Heusler Rh2CuSn (Fm-3m) / r²SCAN + Boltzmann transport (remark: this method missed its lab check) / ρph(295 K): 4.63 μΩ·cm / ρph(373 K): 5.93 μΩ·cm / ρph(673 K): 10.7 μΩ·cm